At the SCAN+rVV10 level, In substituting for Sn in Ti4CoSn [P4/mcc] (1 in 4) shows a N(E) within ~0.4 eV of E$_F$ of 1.248 states/eV per atom.

At the HSE06 hybrid DFT level, the Vac$_{Ta}^{0}$ defect (next to 7 Ru and 5 Si) in RuSiTa [P2$_1$/m] (calculated in a cell of 36 atoms) shows a N(E) within ~0.4 eV of E$_F$ of 0.462 states/eV per atom.

At the r2SCAN-L level, the Al$_{Sn}$ defect in MoReS$_8$Sn$_2$ [P$\bar{6}$m2] (12.5% Al-doped) shows a N(E) within ~0.4 eV of E$_F$ of 0.213 states/eV per atom.

At the HSE06+D3(BJ) level, S$_4$Se$_4$TaW$_3$ [Cm] shows a N(E) within ~0.4 eV of E$_F$ of 0.192 states/eV per atom.